Calculated properties

Within optB88-vdW//rev-vdW-DF2, the hydrogen-transfer step H2O* + Me-amd* → OH* + HMe-amd* over Cu(111) (HMe-amd: N,N'-dimethylacetamidine, Me-amd: N,N'-dimethylacetamidinate) (remark: not checked against measurements) is found to have a reaction energy (each species adsorbed separately) of -0.03 eV. Within DFT-r2SCAN, a Ga atom (bonded to 5 O; to 4 O without the defect; 2.33 Å from the defect) at interstitial H (charge -1; as a hydroxyl; nearest metals Ga at 2.3 Å, In at 2.4 Å, Ga at 2.6 Å, Zn at 2.6 Å and In at 2.6 Å) in amorphous multicomponent oxide with In, Ga and Zn cations in a mole ratio of 1:2:1 (remark: such values missed their lab check; a learned potential made the glass; metals trap two of the electrons, and in HSE06 such forms are almost never as stable as charge +1; includes a lasting rearrangement of the glass) is found to have a quadrupole coupling C_Q of ⁷¹Ga of 15.5 MHz and a field-gradient asymmetry η of 0.77. Within CCSD(T)//PBE0-D3(BJ), the gas-phase reaction MoCp2H2 → MoCp2 + H2 (remark: not checked against measurements) is found to have a reaction enthalpy at 298 K of 129.9 kJ/mol. wurtzite AlN with Sc on 25% of the cation sites ((0001) film at +2% biaxial strain, one quasi-random Al36Sc12N48 cell) was studied in DFT (LDA) (remark: not checked against measurements), where its lattice constant a equals 3.267 Å and its lattice constant c equals 4.812 Å. Within DFT-r2SCAN, F interstitial solute at the Sigma 3 (111) symmetric tilt grain boundary with [1-10] tilt axis in CsCl-type IrAl (one impurity atom per 0.62 nm²) (remark: not checked against measurements) is found to have a segregation energy from an interstitial site in bulk IrAl (negative if bound) (most stable site) of -3.06 eV. One CO molecule in vitreous Si4O5N2 (guest stationary in the most stable position of one cell, its centre 2.86 Å from the nearest atom of the empty glass, nearest guest–host pair C–O at 2.70 Å) was studied in r2SCAN+rVV10 (remark: a learned potential made the glass; for the intact gas, which may also react with the glass), where its Bader charge of the molecule equals -0.02 e, its bond length in the molecule equals 1.139 Å, its largest displacement of an atom of the glass equals 0.08 Å and its strain energy of the glass equals 0.03 eV. Within r2SCAN-D4/SMD//B3LYP-D4 with no outer waters, the aqueous binding of C3H2O4²⁻ to [Co(H2O)6]²⁺ yielding [Co(C3H2O4)(H2O)4] + 2 H2O (ligand, in any protonation state: malonate) (remark: the same calculation in ωB97M-V/SMD missed its lab check; the method's mean absolute error on like measurements is 8.8 log units) is found to have a log10 of the binding constant at 25 °C of 13.6. A surface O atom (bonded to 3 Ru, and to Pt of the adsorbate; 0.1 Å above the adsorbate-free surface's top heavy atom) beside intact adsorbed Pt(MeCp)Me3 on Ru(0001) with a quarter monolayer of atomic oxygen adsorbed at hcp hollows in a (2×2) arrangement (surface concentration Γ = 0.99 nm⁻²) was studied in r2SCAN+rVV10 (remark: partly dissociated, with a bond stretched by over 18%), where its shortest bond length O-Ru equals 2.03 Å, its longest bond length O-Ru equals 2.09 Å and its bond length O-Pt (to the adsorbate) equals 2.27 Å. Within rev-vdW-DF2 on r2SCAN+rVV10 geometries, a single K atom on free-standing graphene with a divacancy co-doped by N and O alternating over its 4 rim sites (remark: the same calculation in r2SCAN+rVV10 missed its lab check) is found to have a binding energy (at its deepest site, against the free atom, positive if bound) of 2.46 eV and an energy relative to an adatom on the pristine sheet (at its deepest site) of -1.21 eV. An ordered monolayer of the carboxylic acid C12H24O3 (R-COOH → RCOO* + H*, R = 11-hydroxyundecyl, H* on a surface anion) on bare monoclinic HfO2(-111) (2.29 molecules per nm², 1 per cell) was studied in r2SCAN+rVV10 on rev-vdW-DF2 geometries (remark: this kind of calculation missed its lab check; such changes were mostly too negative), where its change in work function on coating (the step in the vacuum level, with no band bending) equals -2.06 eV. Within rev-vdW-DF2, the reaction Ru(acac)3* → Ru(CH3C(O)CC(CH3)O)(acac)2* + H* on Al-terminated RuAl(100) precovered with 1.2 acac per nm² (1.61 nm² cell, acac: acetylacetonate) (remark: this method missed its lab check on clean surfaces' barriers; the barrier may be too high, as the path starts above the reactants' lowest state; any barrier to entering the layer is left out) is found to have an energy of the transition state relative to the gas-phase reactant of -1.51 eV. Mg4Rh7As6 in Im-3m (r2SCAN structure) was studied in DFT-r2SCAN, where its mean Fermi velocity equals 3.70 ×10⁵ m/s.